First-principles data

K2LiSb in F-43m was studied in r2SCAN, where its ΔHf equals -0.53 eV atom⁻¹.

Ga1 In1 Y2 in Amm2 was studied in PBEsol (remark: without LO-TO splitting), where its highest optical phonon frequency at Γ equals 184 cm-1.